Crystal, Symmetry, System, Functional, Remark, Result
gas-phase dissociation IrMeF3⁺ → IrMeF2 + F⁺, -, -, ωB97M-V//ωB97X-D3(BJ), not checked against measurements, dissociation energy at 0 K 10.53 eV
GeH4(ads) on surface-fluorinated monoclinic-phase HfO2(-111) with 18.3 F per 100 Å², -, molecularly adsorbed at 0.76 per nm², r²SCAN+rVV10, "the surface is metastable, as it has a lower form", deformation energy of the surface 0.12 eV; deformation energy of the adsorbate 0.03 eV; interaction energy of the deformed adsorbate and surface -0.47 eV; nonlocal dispersion term of the adsorption energy -0.21 eV; zero-point energy change on adsorption 0.05 eV; highest harmonic wavenumber of the adsorbate 2209 cm-1
P21/c monoclinic phase of Hf0.25Zr0.75O2 with Ca dopants at 3.12% of cation sites and charge-neutralizing O vacancies at 1.56% of sites, -, "zero stress, one Zr24Hf7CaO63 special quasirandom structure (SQS)", r²SCAN+rVV10, not checked against measurements, calculated band gap (counting any defect levels) 4.06 eV
surface decomposition of SiClI3* to SiClI2* + I* on the Si termination of NiSi2(111), -, -, harmonic transition-state theory on optB88-vdW//rev-vdW-DF2, the same calculation in rev-vdW-DF2 missed its lab check on barriers, "log10 of the forward rate constant in s⁻¹ (200 °C) 10.4; log10 of the forward rate constant in s⁻¹ (300 °C) 10.9; log10 of the forward rate constant in s⁻¹ (400 °C) 11.2; log10 of the backward rate constant in s⁻¹ (300 °C, per site at unit coverages) -0.4; log10 of the reaction probability per collision from the gas (300 °C) -0.1"
CH4 on β-Si3N4(0001) with surface coverages of 6.0 NH2/nm² and 6.0 NH/nm², -, molecularly adsorbed at 0.67 per nm², RPBE-D3//r²SCAN+rVV10, not checked against measurements, adsorption energy (negative if bound) -0.15 eV
amorphous In-Zn mixed oxide with a molar In-to-Zn ratio of 1:3, -, "Zn atom (bonded to 4 O; 3.80 Å from the defect) at interstitial H (charge +1; as a hydroxyl; nearest metals Zn at 2.1 Å, Zn at 2.4 Å, In at 2.6 Å, In at 2.7 Å and Zn at 2.7 Å)", r²SCAN, "such values missed their lab check; a learned potential made the glass; includes a lasting rearrangement of the glass; the sign means little, as η is near 1", quadrupole coupling C_Q of ⁶⁷Zn -16.7 MHz; field-gradient asymmetry η 0.97
non-crystalline SiO2 with 4.1 surface OH per nm², -, "reaction O-H* + SiCl4 → O-SiCl3* + HCl (first ligand exchange), 1.45 nm² supercell", r²SCAN+rVV10, one patch of a glass that a learned potential made, Bader charge of the reacting Si atom at the transition state 3.02 e; Bader charge of the reacting Cl atom at the transition state -0.75 e
"Cu2O(100) with a bridging OH density of 5.6 nm⁻², as a model of the native oxide on Cu", -, "reaction Ru(EtCp)2 → C14H17Ru* + H* (by C-H scission, and then H2O leaves to the gas; Ru(EtCp)2 = bis(ethylcyclopentadienyl)ruthenium) at a full inhibitor layer of bis(dimethylamino)dimethylsilane (bound by SiMe2(NMe2)2 + H* → SiC4H12N* + C2H7N; 1.4 per nm²), less one molecule per cell,, surface cell area 1.43 nm²", r²SCAN+rVV10, -, reacting H-O distance at the transition state 1.34 Å; reacting C-Cu distance at the transition state 1.96 Å; reacting C-H distance at the transition state 1.36 Å; reacting O-Cu distance at the transition state 2.67 Å
perovskite SrTiO3 with 1 Ti replaced by Zr in a supercell of 4 formula units, -, "(110) epi layer, fully strained to SrRuO3, sp. gr. P1", LDA, not checked against measurements; for one orientation of the dopants, strain energy relative to the stress-free cell 25.4 meV per formula unit; mean in-plane stress (positive if tensile) -4.2 GPa; imposed biaxial strain (positive if tensile) -1.12 %
aqueous-phase Si–Br bond breaking by F⁻ attack on a SiH2(SiH3)–Br cluster representing silicon after halogen etching, -, "extra explicit waters: 3, etchant: 1 M, mechanism: associative", ωB97M-V/SMD//B3LYP-D4, "this method missed its lab check; the change with temperature is unreliable; rough, as its top isn't a saddle", "Gibbs energy barrier at 80 °C (largest rise from the reactants or any minimum reached first) 40.1 kJ/mol; log10 of the Eyring rate per bond in s⁻¹ (80 °C, 1 mol/L of etchant) 6.9"
transition state of the gas-phase silylation Pt(MeCp)(CH3)3 + SiH2Cl2 → Pt(SiHCl2)(MeCp)(CH3)2 + CH4, -, "spin multiplicity 1, reaction step 2/2", ωB97X-D3(BJ), -, H-C distance (bond that the reaction forms) 1.85 Å; H-C Mayer bond order (bond that the reaction forms) 0.21
ligand exchange between [TaO(OH)4(H2O)]⁻ and C2H4O2 yielding [Ta(C2H3O2)(OH)5]⁻ and H2O in aqueous solution, -, "ligand, in any protonation state: acetate", ωB97M-V/SMD//B3LYP-D4 with 12 explicit outer waters plus a DLPNO-CCSD(T) correction found without them, "not checked against measurements, and ωB97M-V/SMD's mean absolute error on binding constants is 1.8 log units", log10 of the equilibrium constant at 25 °C 2.2
TiN(100) (clean surface), -, "reaction MoCl5 → MoCl5* (between the inhibitors) at a full inhibitor layer of benzotriazole (bound by benzotriazole → C6H4N3* + ½ H2; 5.0 per nm²), less one molecule per cell,, surface cell area 1.78 nm²", rev-vdW-DF2//r²SCAN+rVV10, not checked against measurements; the top may be a constrained point on the way into the layer, transition-state energy (relative to the separated reactants) 0.75 eV
orthorhombic Co2P, -, -, rev-vdW-DF2, a lower electronic state may exist, "highest phonon frequency, without LO-TO splitting 452 cm-1; zero-point energy 0.047 eV/atom; vibrational entropy at 298 K per mole of formula units 73.5 J/(mol K)"
"Hf0.5Zr0.5O2, tetragonal, S.G. P42/nmc, 6.25% of cation sites occupied by Si", -, "+2% biaxial strain relative to the polar phase's (001) plane, lowest-energy orientation for this phase, one Hf15Zr15Si2O64 SQS cell", r²SCAN+rVV10, "not checked against measurements; the tetragonal cell is distorted, and is tetragonal only on average", mean optical permittivity 4.71
gas-phase dissociative electron attachment e⁻ + GeMeEt → GeEt + CH3⁻, -, -, B2GP-PLYP-D3(BJ)//ωB97X-D3(BJ), not checked against measurements, thermochemical threshold energy at 0 K 2.74 eV
clean α-Al2O3(0001) surface, -, "Cl atom (bonded to Al of the surface) of reacted Si2Cl6 (split into Cl5Si2 (on Al and O) and Cl (on Al)), coverage 0.73 × 10¹⁴ cm⁻²", r²SCAN+rVV10, other products may be lower, bond length Cl-Al (to the surface) 2.17 Å; height above the adsorbate-free surface's top heavy atom 2.6 Å
gas-phase dissociation TiCl3(OPh)⁻ → TiCl3⁻ + OPh, -, -, ωB97M-V//ωB97X-D3(BJ), not checked against measurements, dissociation energy at 0 K 3.60 eV
lone copper atom adsorbed on the (311) plane of its own fcc crystal (Cu), -, "extended 165-site supercell, bulk-truncated surface", RPBE, not checked against measurements, formation energy (against the bulk) 0.18 eV
unsupported (110) nanosheet comprising 6 cationic layers of t-Hf0.5Zr0.5O2 (P42/nmc), -, "indexed on a 3.6 × 3.6 × 5.2 Å cell, Hf and Zr in alternate planes, in-plane lattice relaxed, with areas as cut, bare", one-shot HSE06 on r²SCAN+rVV10 orbitals and geometries, not checked against measurements; the k-mesh can miss a band edge, ionisation energy (mean of both faces) 8.43 eV; electron affinity (mean of both faces) 3.25 eV; calculated band gap (counting any surface states) 5.19 eV
O-site vacancy in the amorphous phase of In2O3, -, S6 (180-atom structural model), DD-PBE0 + transition-state theory with r²SCAN prefactors, a learned potential made the glass; not checked against measurements; the highest saddle's energy is only estimated; corrected for the glass's own relaxation, "log10 of the defect's diffusivity in cm²/s (charge +2, at 100 °C) -15.8; log10 of the defect's diffusivity in cm²/s (charge +2, at 200 °C) -12.7; log10 of the defect's diffusivity in cm²/s (charge +2, at 300 °C) -10.7; log10 of the defect's diffusivity in cm²/s (charge +2, at 400 °C) -9.4"
Ru, -, substitutional rhodium atom (Rh_Ru), r²SCAN, the same calculation in PBEsol missed its lab check, lowest principal value of the elastic dipole (positive if it expands the crystal) 0.2 eV; middle principal value of the elastic dipole (positive if it expands the crystal) 0.2 eV; highest principal value of the elastic dipole (positive if it expands the crystal) 0.6 eV
amorphous InGaZnO4 of low density (4.75 g/cm³), -, "In atom (bonded to 5 O and 1 H; to 6 O without the defect; 1.84 Å from the defect) at an O vacancy holding one H (charge -1; as H on metal; the missing O was bonded to 2 In and 1 Zn; nearest metals Zn at 1.8 Å, In at 2.3 Å, In at 2.3 Å, Ga at 3.2 Å and Ga at 3.7 Å)", LAK on r²SCAN geometries, "such values missed their lab check, which had only other elements; a learned potential made the glass; metals trap two of the electrons, and in HSE06 such forms are almost never as stable as charge +1", quadrupole coupling C_Q of ¹¹⁵In 319 MHz
CH2NC(CH3)NCH adsorbed on Ni-terminated δ-Ni2Si(100) (axes b < a < c), -, -, r²SCAN+rVV10//rev-vdW-DF2, the same calculation in rev-vdW-DF2 missed its lab check, "formation energy (against CH4(g), NH3(g) and H2(g)) 5.58 eV"
amorphous oxide with a metal composition of In:Ga:Zn = 1:2:1, -, "Ga atom (bonded to 4 O; 3.24 Å from the defect) at an O vacancy (charge +2; the missing O was bonded to 2 Ga and 1 Zn; nearest metals Zn at 2.2 Å, Ga at 2.3 Å, Ga at 2.3 Å, Ga at 3.0 Å and Ga at 3.2 Å)", HSE06 on r²SCAN geometries, such values missed their lab check; a learned potential made the glass, quadrupole coupling C_Q of ⁷¹Ga 9.3 MHz
"Cl-doped SnO2 (P42/mnm, 1.56% of O sites substituted, 8.6×10²⁰ cm⁻³)", -, "neutral dopants in a periodic supercell, undoped r2SCAN lattice parameters, C2v site symmetry, without SOC", TASK on r²SCAN geometries, "the same calculation in HSE06 missed its lab check; another form is close in energy, and other methods may prefer it", optical effective mass along c (undoped host with as many electrons in rigid bands) 0.343 m_e; optical effective mass perpendicular to c (undoped host with as many electrons in rigid bands) 0.415 m_e
a free-standing (011) film of 8 cation layers cut from polar orthorhombic (Pca21) ZrO2, -, "polar axis c, with 1 × (O replaced by N on the positive face and O replaced by F on the negative face) per 38 Å² cell", r²SCAN+rVV10, not checked against measurements, mean bond length of F bound to 2 cations (at the polarization's negative face) 2.21 Å; mean Bader charge of F bound to 2 cations (at the polarization's negative face) -0.79 e; mean bond length of O bound to 2 cations (at the polarization's negative face) 2.03 Å; mean Bader charge of O bound to 2 cations (at the polarization's negative face) -1.27 e; mean bond length of O bound to 3 cations (at the polarization's negative face) 2.12 Å; mean Bader charge of O bound to 3 cations (at the polarization's negative face) -1.32 e
gaseous Zn(NMe2)2, -, name: bis(dimethylamido)zinc, ωB97X-D3(BJ), -, Hirshfeld charge on the Zn atom 0.53 e; Hirshfeld charge on each dimethylamido ligand -0.27 e
Ta, Im-3m, "P randomly substituted for Ta, 12.0 defects per 100 lattice sites, static lattice, directionally averaged", r²SCAN + Kubo-Greenwood on PBEsol geometries, not checked against measurements; the lattice partly rebuilt itself on relaxing, residual resistivity 95.0 μΩ cm; residual resistivity per defect concentration 7.9 μΩ cm per % of sites
amorphous oxide with a metal composition of In:Ga:Zn = 2:1:1, -, "Zn atom (bonded to 3 O and 1 H; to 4 O without the defect; 1.85 Å from the defect) at an O vacancy holding one H (charge +1; as H on metal; the missing O was bonded to 1 Ga and 2 Zn; nearest metals Ga at 1.9 Å, Zn at 2.0 Å, Zn at 2.8 Å, Zn at 3.0 Å and Zn at 3.3 Å)", LAK on r²SCAN geometries, "such values missed their lab check; a learned potential made the glass; the sign means little, as η is near 1", quadrupole coupling C_Q of ⁶⁷Zn 29.4 MHz
"As dangling bond with one As, one Ga and one In back-bond near the Al2O3/As-terminated In0.5Ga0.5As(001) interface", -, "0.9 Å into the In0.5Ga0.5As from interface 1, the upper As-terminated (001) face of In0.5Ga0.5As against Al2O3, Fermi level at the VBM of In0.5Ga0.5As, against H2 molecules", HISS, one site in one model; the carrier is trapped on other atoms nearby; not checked against measurements, formation energy from the H-passivated site (charge 0) 0.66 eV
gas-phase reaction BH2N(CH3)2 → BH2N(CH2)(CH3) + H, -, -, r²SCAN-D4//PBE0-D3(BJ), not checked against measurements, reaction enthalpy at 298 K 369.0 kJ/mol